Calculated properties

- tetragonal lanthanum ruthenium phosphide (LaRu2P2) [I4/mmm], r2SCAN structure: r2SCAN + spin-orbit coupling + Boltzmann transport with a constant mean free path (remark: not checked against measurements) transverse Lorentz-force magnetoresistance Δρ/ρ (mean over three axes, B × MFP = 100 T nm) 0.35 %, transverse Lorentz-force magnetoresistance Δρ/ρ (mean over three axes, B × MFP = 1000 T nm) 15 %, longitudinal orbital magnetoresistance Δρ/ρ at Bℓ = 100 T nm, averaged over three axes 0.17 %, longitudinal orbital magnetoresistance Δρ/ρ at Bℓ = 1000 T nm, averaged over three axes 8.0 %
- amorphous HfO2 with 6.7 OH per nm², reaction OH* + aniline → NHPh* + H2O, 1.19 nm² cell: rev-vdW-DF2//r2SCAN+rVV10 (remark: r2SCAN+rVV10 missed its lab check on barriers; one patch of a glass that a learned potential made) activation energy Ea referenced to the adsorbed state 1.00 eV, ETS relative to the separated reactants -0.18 eV
- reduced-density amorphous InGaZnO4 (ρ = 4.75 g cm⁻³), In atom (bonded to 5 O; to 6 O without the defect; 2.68 Å from the defect) at an O vacancy (charge +2; the missing O was bonded to 2 In, 1 Ga and 1 Zn; nearest metals Ga at 2.1 Å, In at 2.2 Å, In at 2.7 Å, Zn at 2.9 Å and Ga at 3.1 Å): HSE06 on r2SCAN geometries (remark: such values missed their lab check, which had only other elements; a learned potential made the glass; includes a lasting rearrangement of the glass) ¹¹⁵In C_Q 359 MHz
- initially bare AlN(10-10), after adsorbing 2.2 Cl per nm², reaction 1/2 Cl2(g) → Cl(surface), 0.93 nm² cell: rev-vdW-DF2//r2SCAN+rVV10 (remark: not checked against measurements) mean differential reaction energy over the range from zero to this coverage -1.72 eV
- ZnF2(110), ligand transfer F* + SiHCl(CH3)2 → Cl* + SiHF(CH3)2, which hands Cl to a top Zn atom (originally bonded to 5 F), 1.65 nm² cell: rev-vdW-DF2//r2SCAN+rVV10 (remark: r2SCAN+rVV10 missed its lab check on barriers) activation energy Ea, referenced to the adsorbed state 0.87 eV, transition state energy with respect to the separated reactants -0.09 eV, activation energy of the reverse reaction, measured from the adsorbed products 0.77 eV
- Mg/Nb co-substituted GaN in the layered hexagonal phase, kept flat, with cation-site fractions of 16.7% and 8.33%, respectively, stress-free, one quasi-random Ga36Mg8Nb4N48 cell: r2SCAN+rVV10 mean Bader charge on Ga atoms 1.70 e, mean Bader charge on Mg atoms 1.71 e, mean Bader charge on Nb atoms 2.39 e, mean Bader charge on N atoms -1.76 e
- bare Ru(0001) slab, 3-hexyne adsorbed, 1.01 nm² cell: RPBE//r2SCAN+rVV10 (remark: not checked against measurements) adsorption energy for molecular (undissociated) adsorption, negative if favourable -1.53 eV
- substitutional Cl on the Te site in freestanding GaTe monolayer: HSE06 hybrid DFT (remark: such sites, shapes and spins missed their lab check) M_tot (spin only, q = +1) 0.0 Bohr magnetons, Cl–Ga bond length to the nearest neighbor (q = +1) 2.62 Å, net Bader charge of Cl in the +1 charge state -0.68 e, M_tot (spin only, q = 0) 1 Bohr magnetons, Cl–Ga bond length to the nearest neighbor (q = 0) 2.43 Å, net Bader charge of Cl in the 0 charge state -0.66 e
- bare TiN (100) substrate, surface N atom (bonded to 5 Ti; level with the surface's top heavy atom; one of 13 alike): r2SCAN on r2SCAN+rVV10 geometries ground-state q_Bader(N) -1.75 e, final-state Bader charge of N, including the core-hole charge -1.48 e
- diamond cubic Si [Fd-3m], Rh on Si's site, charge 0, spin 1/2, about C3v symmetry, nucleus: Si with 4 Si at 2.35 to 2.36 Å, 6.06 Å from the atom with the most spin, mean of 3 alike: r2SCAN on HSE06 geometries (remark: sensitive to the k-mesh; the isotropic part lacks core polarization) isotropic hyperfine interaction with the ²⁹Si nucleus -38.0 MHz, A_dip(²⁹Si) (A∥ = A_iso + 2A_dip) -4.98 MHz
- amorphous In-Ga-Zn oxide (In:Ga:Zn = 2:2:1), In atom (bonded to 6 O at 2.12 to 2.33 Å), defect-free, quenched sample 8: HSE06 on r2SCAN geometries (remark: such values missed their lab check, which had only other elements; a learned potential made the glass; the sign means little, as η is near 1) ¹¹⁵In C_Q 168 MHz
- a-Si3N4 surface bearing 4.3 NH2 groups and 4.3 NH groups per nm², reaction NH2* + EtSH → SEt* + NH3 (EtSH = ethanethiol), 1.16 nm² cell, gas at 10 Pa: transition-state theory on r2SCAN+rVV10 (remark: this method missed its lab check on sticking probabilities; its edge-sharing tetrahedra may be unusually reactive; one patch of a glass that a learned potential made; the slab has a lower form) lg(r_net / s⁻¹) per site, competing pathways excluded, T = 150 °C -7.3, lg(r_net / s⁻¹) per site, competing pathways excluded, T = 250 °C -6.0, lg(r_net / s⁻¹) per site, competing pathways excluded, T = 350 °C -5.1, lg(r_net / s⁻¹) per site, competing pathways excluded, T = 450 °C -4.5
- gas-phase ion-pair formation e⁻ + Mo(PhEt)(CO)2 → Mo(CO)2⁻ + PhEt⁺ + e⁻, PhEt: ethylbenzene: PBE0-D3(BJ)//ωB97X-D3(BJ) (remark: not checked against measurements) 0 K thermochemical limit for the reaction 10.23 eV
- bare TiN(100) versus amorphous Al2O3 with 7.2 OH per nm², initial uptake of bis(tert-butylimido)bis(dimethylamido)molybdenum after the inhibitor 3-hexyne (100 Pa; a full layer wherever it stays), precursor at 10 Pa: transition-state theory on rev-vdW-DF2//r2SCAN+rVV10 (no better than guessing on published processes) (remark: this method missed its lab check on sticking probabilities; first steps on ideal surfaces, not a film's selectivity; one patch of a glass that a learned potential made; the limits are for a further step that takes 1 s or no time; the slab has a lower form; this approach missed its lab check on selectivity; uptake on TiN(100) is rough) log₁₀ of uptake rate on TiN(100) over Al2O3 (lower limit, 250 °C) 0.3, log₁₀ of uptake rate on TiN(100) over Al2O3 (lower limit, 350 °C) -27.0, log10(r_TiN(100)/r_Al2O3) upper bound (250 °C) 1.6, log10(r_TiN(100)/r_Al2O3) upper bound (350 °C) -23.5
- polar orthorhombic (Pca21) Hf0.5Zr0.5O2 with Y on 12.5% of the cation sites and compensating vacancies on 3.12% of the O sites, (001) film at -2% biaxial strain, one quasi-random Hf14Zr14Y4O62 cell: r2SCAN+rVV10 (remark: not checked against measurements) mean static dielectric constant at fixed strain 23.2, through-thickness static dielectric constant at fixed strain 27.7, average high-frequency dielectric constant ε∞ 4.74, static dielectric constant along the long a axis at fixed strain 19.5, clamped static relative permittivity along b 22.2, static k value along the polar c axis at fixed strain 27.7
- 0°-aligned MoSe2/MoSe2 bilayer (bottom layer AbA, top layer BcB), under a vertical pressure of 2 GPa, sites lettered from the bottom, anions in capitals: HSE06 on r2SCAN+rVV10 geometries (remark: not checked against measurements) energy splitting of the two highest occupied bands at K 82 meV, change in average atomic-site electrostatic potential from the bottom layer to the top layer -70.2 mV